Simulation summary

1. YCoF5 (C2/c), O substituting for F (2-fold site), 1 in 20: DFT (r2SCAN) length of lattice vector a 8.914 Å, lattice parameter b 6.654 Å, lattice parameter c 7.502 Å, ⟨d⟩ from the doped site to its 2 NNs 1.942 Å, change in cell volume per atom -0.747 %
2. Rh2BaSb (No. 166), antimony-site silicon, substituted fraction x = 1/8: DFT (r2SCAN) length of lattice vector a 4.476 Å, lattice parameter c 16.86 Å, ⟨d⟩ from the doped site to its 6 NNs 2.519 Å, change in cell volume per atom -1.404 %
3. TaP (No. 109), phosphorus-site bismuth, substituted fraction x = 1/18: DFT (r2SCAN) length of lattice vector a 3.348 Å, lattice parameter c 11.51 Å, ⟨d⟩ from the doped site to its 6 NNs 2.706 Å, change in cell volume per atom 2.350 %
4. CoCrV2 (No. 123), cobalt-site iron, substituted fraction x = 1/8: DFT (PBEsol) length of lattice vector a 2.871 Å, lattice parameter c 5.669 Å, ⟨d⟩ from the doped site to its 8 NNs 2.484 Å, change in cell volume per atom -0.127 %
5. Co8TaTi3 (No. 115), cobalt-site iron (site 1 of 2), with 12.5% iron: DFT (PBEsol) length of lattice vector a 4.660 Å, lattice parameter c 6.585 Å, ⟨d⟩ from the doped site to its 6 NNs 2.315 Å, change in cell volume per atom 0.584 %
6. NbLi2F6 (No. 162): DFT (r2SCAN) length of lattice vector a 4.913 Å, lattice parameter c 4.602 Å, volumetric mass density 3.812 g/cm^3, average distance from each atom to its closest neighbor 1.992 Å, smallest interatomic separation 1.990 Å; vs measured: a = 4.963, c = 4.617 Å (Li2ZrF6 type, powder, X-ray diffraction)
7. Ni9Fe2As (No. 123), arsenic-site tin, substituted fraction x = 1/4: DFT (PBEsol) length of lattice vector a 3.519 Å, lattice parameter c 10.56 Å, ⟨d⟩ from the doped site to its 12 NNs 2.572 Å, change in cell volume per atom 1.067 %
8. AgNCO (No. 63), silver-site lithium, substituted fraction x = 1/8: r²SCAN+rVV10 length of lattice vector a 3.735 Å, lattice parameter b 10.50 Å, lattice parameter c 5.818 Å, ⟨d⟩ from the doped site to its 2 NNs 2.071 Å, change in cell volume per atom -0.376 %